First-principles data

Within HISS, the (010) surface of BaAu4As2 (C2/m) (13.2 Å film) is found to have an ionization energy of 4.08 eV. Within PBEsol, a thin film exposing the (110) face of ZrO₂ (with a thickness of about 7 Å) is found to have an ionization energy of 5.90 eV. Within N12-SX, LiLa₂O₃H(010) surface (Immm) (t_film = 7.5 Å) is found to have an ionization energy of 4.93 eV. Within r2SCAN+rVV10, ordered Ga₀.₂Al₀.₈As₀.₂Sb₀.₈(100) surface (Imm2) (t_film = 8.6 Å) is found to have an ionization energy of 5.16 eV. A (010)-oriented surface of brookite (TiO₂) (t_film = 4.6 Å) was studied in BLYP, where its ionization energy equals 7.80 eV. When TiO2 (anatase, I41/amd) is measured, the ionisation energy is 7.3 eV (valence band maximum relative to vacuum). A free-standing 2D crystal of Pb₂HgO₂Cl₂ (C2/m) (1L) was studied in HSE03, where its ionization energy equals 6.61 eV. ordered Hg₀.₈Zn₀.₂Se₀.₄Te₀.₆(100) surface (Imm2) (t_film = 8.9 Å) was studied in r2SCAN+D3(BJ), where its ionization energy equals 5.21 eV. RbBrF₆(112̄0) surface (R3̄m) (t_film = 11.7 Å) was studied in PBEsol, where its ionization energy equals 8.43 eV. Within HISS, ordered LaAs₀.₅Sb₀.₅(112̄0) surface (P6₃/mmc) (t_film = 6.6 Å) (remark: doubtful: this k-mesh is coarse for a metal) is found to have an ionization energy of 3.82 eV. Within HSE06, Ca₂GeS₄(001) surface (Fddd) (t_film = 11.3 Å) is found to have an ionization energy of 6.79 eV. Within SCAN+rVV10, Br_{S} (site 3 of 3) in a sheet of N₂S₃Cl₂ (substitution level 1/15) (remark: doubtful) is found to have an ionization energy of 6.15 eV. Within r2SCAN+rVV10, a free-standing 2D crystal of TlOCl (Pmmn) (1L) is found to have an ionization energy of 7.83 eV. Within MS-PBEl, Sr₂ZnNAs(010) surface (P2₁/m) (t_film = 6.0 Å) is found to have an ionization energy of 3.46 eV. Within PBEsol, the (001) surface of GdVO4 (I41/a) (5.6 Å film) is found to have an ionization energy of 7.17 eV. Within N12, Ca₃TaN₃(001) surface (Cmcm) (t_film = 12.7 Å) is found to have an ionization energy of 2.80 eV. Pb₃S₂I₂(110) surface (C2/m) (t_film = 12.3 Å) was studied in WC, where its ionization energy equals 5.46 eV.